Formula	Space group	System	Functional	Remark	Smallest-magnitude principal value of the ²⁷Al hyperfine tensor [MHz]	Principal ²⁷Al hyperfine coupling of second-largest magnitude [MHz]	²⁷Al principal hyperfine constant Aii (largest in magnitude) [MHz]
wurtzite AlN	P63mc	Be on Al's site next to Mg on Al's site, charge -1, spin 1/2, about Cs symmetry, nucleus: Al with 4 N at 1.87 to 1.92 Å, 2.79 Å from the atom with the most spin	hybrid DFT (HSE06)	the isotropic part lacks core polarization	2.52	2.60	3.65
α-Al2O3	R-3c	Hf on Al's site next to Hf on Al's site, charge 0, spin 1, about Ci symmetry, nucleus: Al with 6 O at 1.77 to 2.03 Å, 3.32 Å from the atom with the most spin, mean of 2 alike	hybrid DFT (HSE06)	the ground state is unsure; the isotropic part lacks core polarization	13.2	13.4	16.1
monoclinic Ga2O3	-	Ga-site Al paired with Ga-site Be (AlGa–BeGa), charge 0, spin 1/2, on the Ga site with 4 O at a mean 1.84 Å and the Ga site with 6 O at a mean 2.00 Å, about C1 symmetry, nucleus: Al with 6 O at 1.88 to 2.00 Å, part of the defect, 4.68 Å from the atom with the most spin	hybrid DFT (HSE06)	the isotropic part lacks core polarization	-0.19	-0.25	0.34